GaN in P63mc, Ge migration by the interstitial mechanism, wurtzite, charge +2 | r2SCAN | migration barrier (within the (0 0 1) plane): 0.75 eV | upper bound on the migration barrier (in all three dimensions): 1.24 eV
ordered zinc-blende SiGe, Auᵢ migration, +1 charge state | HSE06 | migration barrier (in all three dimensions): 0.31 eV
bixbyite diindium trioxide, Cuᵢ migration, +2 charge state, unpaired electrons: 1 | r2SCAN | migration barrier (in all three dimensions): 0.34 eV
Sr₃La(CN₂)₂F₅ in Cm, #8, Fᵢ migration, ion charge: -1, path: the easiest | HSE06 on a learned potential's paths | migration barrier: 0.36 eV
BN, Sn migration by the interstitial mechanism, zinc-blende, charge +2 | RPA+ on HSE06's orbitals (remark: this method missed its lab check) | migration barrier (in all three dimensions): 7.07 eV
CdTe, Zn migration by the interstitial mechanism, zinc-blende, charge +2 | HSE06 (remark: this method missed its lab check) | migration barrier (in all three dimensions): 0.80 eV
WSe2 in P63/mmc, B migration by the interstitial mechanism, bulk 2H, charge -1 | HSE06 | migration barrier (within the (0 0 1) plane): 1.77 eV
zinc-blende gallium monoarsenide, Cuᵢ migration, +1 charge state | r2SCAN | migration barrier (in all three dimensions): 0.22 eV
Cr5B3 in I4/mcm, Cr migration by the vacancy mechanism, path: the easiest | r2SCAN on a learned potential's paths | migration barrier: 2.44 eV
Ni₂SbTe₂ in P6₃/mmc, #194, Ni vacancy migration, path: the easiest | r2SCAN+rVV10 on a learned potential's paths | migration barrier: 1.72 eV
AlAs in F-43m, Si migration by the vacancy mechanism, zinc-blende, on Al's site, paired with a vacancy of Al, charge -2 | HSE06 | migration barrier (in all three dimensions): 2.44 eV | top of the highest hop in which the guest moves: 2.44 eV
bixbyite scandium sesquioxide, Heᵢ migration, neutral | r2SCAN | migration barrier (in all three dimensions): 1.10 eV